{"formula": "Ti3Ru", "sg": "Cmcm", "xc": "SCAN", "N(E) within ~0.2 eV of EF [states/eV per atom]": 0.883, "ΔE relative to Immm [meV per atom]": 47.88}
{"formula": "LaScSbTe", "sg": "R3m", "case": "on the lattice of LaYSbTe", "xc": "r2SCAN meta-GGA", "N(E) within ~0.2 eV of EF [states/eV per atom]": 0.542, "average Fermi velocity [10⁵ m/s]": 4.704, "directionally averaged bare plasma frequency [eV]": 3.447, "ωp (basal plane) [eV]": 3.448, "bare c-axis plasma frequency ωp,c [eV]": 3.444, "⟨ρλ⟩ (orientational average) [10⁻¹⁶ Ω m²]": 21.86}
{"formula": "InB3Sb4", "sg": "Cm", "xc": "DFT-LDA", "N(E) within ~0.2 eV of EF [states/eV per atom]": 0.098}
{"formula": "Ti3NbN4", "sg": "Pmm2", "xc": "HSE06 hybrid DFT", "N(E) within ~0.2 eV of EF [states/eV per atom]": 0.162, "spin polarization near the Fermi level [%]": -24.87, "largest local magnetic moment (spin contribution) [μ_B]": 0.585}
{"formula": "Zr2TaSiC4", "sg": "P3m1", "case": "+1.5% equibiaxial strain in (11-20)", "xc": "AM05", "N(E) within ~0.2 eV of EF [states/eV per atom]": 0.404}
{"formula": "Si2Se", "sg": "Cmcm", "case": "pressure: 2 GPa", "xc": "DFT-LDA", "N(E) within ~0.2 eV of EF [states/eV per atom]": 0.045}
{"formula": "Sc3C", "sg": "R-3m", "xc": "HSE06 hybrid DFT", "N(E) within ~0.2 eV of EF [states/eV per atom]": 0.886, "average Fermi velocity [10⁵ m/s]": 2.154}
{"formula": "LiSi2Sb3", "sg": "Imm2", "xc": "r²SCAN-L", "N(E) within ~0.2 eV of EF [states/eV per atom]": 0.106}